With r2SCAN+SOC, we obtain for TaHfB4 in P6/mmm a density of states N(E) averaged over approximately EF ± 0.2 eV of 0.210 states/eV per atom.
Calculations on a sheet of TiSn4S5Se5 with TASK yield an E_vac − E_CBM of 5.46 eV.
With r²SCAN, we obtain for a neutral Ge-on-Cu antisite (site 2 of 3) in La2AgCu4Ge3 in P-4m2 (30-atom cell) an average outward breathing displacement of the defect's nearest neighbours of 0.098 Å and a maximum host-atom displacement of 0.100 Å.
Calculations on Cu3CaSr2O6 in C2/m with HSE06 yield a calculated electronic band gap of 0.00 eV.
Calculations on PbSn3Pd8Y2Mg2 in Cm with SevenNet-0 (machine-learned potential) yield a GH of 15.34 GPa, a Young's modulus (Voigt–Reuss–Hill average) of 43.63 GPa, a highest Γ-point phonon frequency of the simulation cell of 258.8 cm-1, an enthalpy of mixing ΔH_mix from the R-3m end members MgYPd4Sn2 and MgYPd4Pb2 of -0.501 meV per atom, a νH of 0.422 and a polycrystalline P-wave velocity of 3.549 km s⁻¹.
Calculations on Al substituting for B in CaPdNi3B in P6/mmm (1 in 6) with r²SCAN yield a substitutional energy of 1.47 eV.
With rVV10, we obtain for a sheet of Hf3TiS4Se4 in Pm (1 layer) a formation energy per atom of -1.33 eV/atom.
Calculations on the (010) surface of Cd3HgS3Se in Cm (4.2 Å film) with r2SCAN+D4 (remark: doubtful: it includes the strain energy of another functional's geometry) yield a surface energy per unit area of 0.38 J/m².
With LDA, we obtain for a (1 0 1)-oriented surface of Al4PtGe in P4/mmm (d_slab = 10.3 Å) a density of states N(E) averaged over approximately EF ± 0.2 eV of 0.210 states/eV per atom.
Calculations on Ti4Mo3 in Cm with r²SCAN yield a density of states N(E) averaged over approximately EF ± 0.2 eV of 1.084 states/eV per atom.
With N12, we obtain for a neutral native oxygen interstitial (O(i)) in SnNiCu2O4 in P2/m (32-atom supercell) a net spin magnetisation per cell of 9.947 μB and a largest local spin magnetic moment μ_spin of 1.483 μB.
Calculations on GaIr2Ca2Ge in P4mm with MACE-MPA-0 (machine-learned potential) yield a GH of 35.95 GPa, a Young's modulus (Voigt–Reuss–Hill average) of 90.97 GPa, an elastic stiffness coefficient c11 of 133.8 GPa, an elastic stiffness coefficient c12 of 44.30 GPa, an elastic stiffness coefficient c13 of 41.12 GPa and an elastic stiffness coefficient c33 of 79.62 GPa.
Calculations on the (11-20) surface of HCoOCl in P63mc (8.2 Å film) with HSE06 yield a net spin moment of 0.75 Bohr magnetons per atom.
With r2SCAN+rVV10, we obtain for a (11-20)-oriented surface of CoRu4Mo in P-6m2 (d_slab = 8.1 Å) a net spin moment of 0.52 Bohr magnetons per atom.
With PET-MAD-S 1.6 (machine-learned potential), we obtain for CuYSi3 in P2/m a V/N of 17.0 Å3/atom.
With r²SCAN, we obtain for a (1 1 0)-oriented surface of Ni8PtCo4 in C2/m (d_slab = 9.6 Å) a workfunction of 4.47 eV.
Calculations on a silicon-for-oxygen substitution (SiO) (4-fold site) in lead dioxide (PbO2) in Pnma (sublattice concentration 1/16) with HSE06 yield a substitutional energy of -5.10 eV.
With MS-PBEl, we obtain for a neutral Hf-on-Sc antisite (next to 12 Al and 4 Sc) in Sc3HfAl8 in Cm (36-atom cell) a density of states N(E) averaged over approximately EF ± 0.4 eV of 0.432 states/eV per atom.
Calculations on a sheet of GeTiTe3 in R-3 (layer count 1) with rVV10+SOC yield a workfunction of 4.64 eV.
Calculations on AlAu8 in I4/mmm with SevenNet-l3i5 (machine-learned potential) yield a V/N of 17.7 Å3/atom.
With LDA, we obtain for InSc4C2S in P-6m2 a calculated electronic band gap of 0.00 eV.
With HSE06, we obtain for AuIr2Ti2 in P4/mbm a density of states N(E) averaged over approximately EF ± 0.4 eV of 0.430 states/eV per atom.
With TASK, we obtain for a (001) film of ordered Cd0.5Hg0.5Te (~12 Å thick, indexed on the ordered crystal's axes, outermost Te replaced by S) an E_vac − E_CBM of 3.80 eV.
Calculations on Zr substituting for Ta in TaRu3Al2 in P4/mmm (1 in 4) with MS-PBEl (remark: doubtful: it includes the strain energy of another functional's geometry) yield a substitutional energy of 0.21 eV.
Calculations on a sheet of MoTe2 in P-6m2 (1 layer) with rVV10 yield an effective mass of electrons of 0.58 m₀.
With HSE03, we obtain for a (0 1 0)-oriented surface of Ir5Ta in Cmmm (d_slab = 17.4 Å) a density of states N(E) averaged over approximately EF ± 0.2 eV of 0.652 states/eV per atom.
With HSE06, we obtain for a neutral molybdenum-on-vanadium antisite (Mo(V)) in MoVNb2 in Fm-3m (32-atom supercell, referenced to the pure elements) (remark: doubtful: it includes the strain energy of another functional's geometry) a ΔEf of -0.52 eV.
With LDA, we obtain for a (1 0 0)-oriented surface of La2OSe2 in Cmc21 (d_slab = 8.3 Å) (remark: doubtful: it includes the strain energy of another functional's geometry) a surface energy per unit area of 0.99 J/m².
With r²SCAN, we obtain for As substituting for S in PtRh2S4 in I41/amd (1 in 16) a density of states N(E) averaged over approximately EF ± 0.4 eV of 0.498 states/eV per atom.
With r²SCAN, we obtain for a cadmium-for-indium substitution (CdIn) in BiIn2Mg in P4/mmm (sublattice concentration 1/16) (remark: doubtful) a density of states N(E) averaged over approximately EF ± 0.4 eV of 0.410 states/eV per atom.
Calculations on a (1 0 0)-oriented surface of orthorhombic calcium metagermanate perovskite (d_slab = 5.3 Å) with HSE06 yield a calculated direct band gap of 4.080 eV.
Calculations on Hf4PdPtNi2Si4 in Pm with r2SCAN-L yield a harmonic mean of the directional hole effective masses of 0.630 m₀ and an enthalpy of mixing ΔH_mix from the R3m end members Hf2PtNiSi2 and Hf2PdNiSi2 of 0.337 meV per atom.